Calculated properties

LiNbO3-type MgTiO3 (R3c); r²SCAN+U; crystallographic density D_x 3.91 g/cm^3; energy above the lowest-energy combination of other phases 22 meV per atom [measured: MgTiO3 (R-3): density = 3.85 g/cm³]
orthorhombic HfPt₂Cu (Pmmn); r2SCAN; crystallographic density D_x 16.94 g/cm^3; energy above the lowest-energy combination of other phases -33 meV per atom; E_coh 6.33 eV per atom; N(E_F) 0.37 per eV per atom
Zn16PSe15 (Cm); r²SCANh; crystallographic density D_x 5.21 g/cm^3; energy above the lowest-energy combination of other phases 45 meV per atom
orthorhombic Y₂Al (Pnma); r2SCAN; crystallographic density D_x 4.24 g/cm^3; energy above the lowest-energy combination of other phases -3 meV per atom; E_coh 4.28 eV per atom; N(E_F) 0.78 per eV per atom [measured: density = 4.344 g/cm³ (X-ray density)]
Fe2CoGe (Pmmn); r2SCAN; crystallographic density D_x 8.34 g/cm^3; energy above the lowest-energy combination of other phases 109 meV per atom; E_coh 4.52 eV per atom; N(E_F) 0.53 per eV per atom
cubic NaRe₂O₆ (Fm-3m); r2SCAN; crystallographic density D_x 7.49 g/cm^3; energy above the lowest-energy combination of other phases 29 meV per atom; E_coh 5.53 eV per atom; N(E_F) 0.25 per eV per atom
tetragonal Nb₃Te₂ (I4/mmm); r2SCAN; crystallographic density D_x 7.60 g/cm^3; energy above the lowest-energy combination of other phases 1 meV per atom; E_coh 5.16 eV per atom; N(E_F) 0.50 per eV per atom
tetragonal CuHg₂AlSe₄ (I-42m); r²SCAN+rVV10; crystallographic density D_x 6.73 g/cm^3; E_coh 2.98 eV per atom